Calculated properties

compound; system; functional; remark; ΔE, separated reactants → adsorbed products [eV]; energy of the separated products relative to the separated reactants [eV]
OH-terminated amorphous InGaZnO4 (6.9 OH nm⁻²); "reaction Ru(tmm)(CO)3 → Ru(tmm)(CO)2* + CO (Ru(tmm)(CO)3 = tricarbonyl(trimethylenemethane)ruthenium) at a full inhibitor layer of (dimethylamino)trimethylsilane (bound by SiMe3(NMe2) + H* → SiC3H9* + C2H7N; 3.4 per nm²), less one molecule per cell,, 1.16 nm² cell"; HSE06-D3(BJ)//r2SCAN+rVV10; "not checked against measurements; one patch of a glass that a learned potential made; the slab has a lower form"; 1.60; 1.49